Simulation summary

With r2SCAN+rVV10, we obtain for the rhombohedral Bi2Se3 (0001) surface an ionization potential (IP) of 5.89 eV.
With r²SCAN, we obtain for P2 Rh3 Sc3 Si1 (P-62m) a volume of 15.2 Å^3/atom.
Calculations on B4 Ir1 Lu1 (Pbam) with r²SCAN yield an incompressibility of 243 GPa.
With r2SCAN+rVV10, we obtain for the Ba1 Bi2 Ge1 (321) surface (I-42d) a surface formation energy of 0.40 J/m2.
Calculations on Li2 Mg1 O2 (I-42d) with r²SCAN yield an enthalpy of formation of -2.20 eV atom⁻¹.
Calculations on MnFeN2 (P-4m2) with GGA-PBEsol yield a largest atomic magnetic moment of 0.67 Bohr magnetons, a saturation magnetization of 0.27 T, an absolute DOS spin polarization at E_F of 11 % and a ferromagnetic stabilization energy relative to the lowest competing magnetic order of 5 meV per magnetic atom.
With r²SCAN, we obtain for BaCo2NbN3 (P21/m) (remark: the magnetic order is undecided) a largest atomic magnetic moment of 1.85 Bohr magnetons, a saturation magnetization of 0.45 T, an absolute DOS spin polarization at E_F of 37 % and a ferromagnetic stabilization energy relative to the lowest competing magnetic order of 0.0 meV per magnetic atom.
With r²SCAN, we obtain for the Mg1 N3 Sc1 Zr1 (010) surface (Imm2) an ionization potential (IP) of 4.05 eV.
Calculations on Ti2Fe3Si (P63/mmc) with GGA-PBEsol yield a net spin moment of 0.59 μB per atom.
With r2SCAN+rVV10, we obtain for PbAu2O5 (Pmn21) a crystal density of 10.59 g/cm³, a decomposition energy (negative if stable) of 55 meV/atom and a cohesive energy (E_coh) of 3.62 eV atom⁻¹.
With r²SCAN, we obtain for the (110) surface of Mn3Fe4Pd (Fmmm) a surface formation energy of 1.98 J/m2.
Calculations on ordered Ba0.5Sr0.5Br2 (P2_1/m) with diffusion Monte Carlo on cohesion (with LDA's fixed nodes) yield a diffusion Monte Carlo cohesive energy of 4.12 eV atom⁻¹.